HSE06 run on monoclinic IrSi(100) (P21/c), 4.2 Å film (remark: doubtful: it includes the strain energy of another functional's geometry) finished: surface energy = 1.7 J/m²
LDA (VWN) run on Pd3In (Pm-3m), Ge substituting for In, 1 in 8 finished: density of states within about 0.4 eV of the Fermi level = 0.760 states/eV per atom
r2SCAN run on Ti2WMoC4 (C2/m), (010) surface, 7.6 Å film finished: surface energy = 3.2 J/m²
HSE06 run on Sc3CuZn3Si2 (P31m), neutral Sc vacancy, 27-atom cell, from the pure elements (remark: doubtful: it includes the strain energy of another functional's geometry) finished: formation energy = 3.6 eV
r2SCAN run on Sc2Te3 (C2/m), (010) surface, 12.2 Å film finished: surface energy = 0.4 J/m²
GAM run on Mg2VNi9 (P4/mmm), Ta substituting for V, 1 in 4 (remark: doubtful: the average over energy may be far from the value at the Fermi level itself, and can even change the other way) finished: density of states within about 0.4 eV of the Fermi level = 0.980 states/eV per atom, spin polarisation near the Fermi level = -44.04 %
r2SCAN run on monoclinic ordered ZnS0.5Se0.5 (Pm), substitutional phosphorus impurity at the sulfur site (site 3 of 3), 1 in 6 finished: lattice constant a = 6.727 Å, lattice constant b = 3.913 Å, lattice constant c = 9.625 Å, mean distance from the doped site to its 4 nearest neighbours = 2.313 Å, change in volume per atom = 0.100 %
rVV10 run on LaVO4 (I41/a), neutral O interstitial, 48-atom cell, from the pure elements (remark: doubtful: it includes the strain energy of another functional's geometry) finished: formation energy = 1.3 eV